| Crystal | Symmetry | Method | Volume [A^3/atom] |
|---|---|---|---|
| Fe₂CuCsI₈ | C2/m | r2SCAN+U+rVV10 | 40 |
| C₁₃H₁₅CdI₂N₅ | P1̄ | r2SCAN+rVV10 | 12 |
| Al₂GaV₆ | P1̄ | DFT (r2SCAN) | 14 |
| Al₃SrSi | I4mm | DFT (r2SCAN) | 21 |
| La2PtGa3 | Fmmm | DFT (r2SCAN) | 23 |
| Pt₄MnLa₂Si₃ | P4̄m2 | DFT (r2SCAN) | 19 |
| η-Hf₃N₂ | - | DFT (r2SCAN) | 14 |
| GaAuZr | F4̄3m | DFT (r2SCAN) | 20 |
| Hf₄N₃ | I4/mmm | DFT (r2SCAN) | 13 |
| Ca₂Na₄GeAs₄ | Cc | r2SCAN+rVV10 | 25 |
| CoTi₅As₂ | I4/mcm | DFT (r2SCAN) | 15 |
| Au4In2Ge | P-1 | DFT (r2SCAN) | 21 |
| Rh₅Ta₄ | I4/mmm | DFT (r2SCAN) | 15 |
| ScZr2P2 | P4/mbm | DFT (r2SCAN) | 18 |
| BaAu6Ga2Ge2 | P-1 | DFT (r2SCAN) | 24 |
| Mg₇Ca₂Ba₃ | R3̄m | DFT (r2SCAN) | 35 |
| Mn₄YB | P6/mmm | DFT (r2SCAN) | 15 |
| Pt₂IrRuLa₆ | R3 | DFT (r2SCAN) | 31 |
| GaRhSc₂ | P4/mmm | DFT (r2SCAN) | 18 |
| Mn₃Cu₃Te₂O₁₆ | Cm | r2SCAN+U | 11 |
| CsTiSnBr6 | C2 | r2SCAN+U+rVV10 | 38 |
| PdTa₂S₅ | C2/m | DFT (r2SCAN) | 19 |
| HoSmRb₂Te₄ | P2/m | r2SCAN+rVV10 | 37 |
| SnCu₃Br₂F₆ | C2/m | r2SCAN+U | 19 |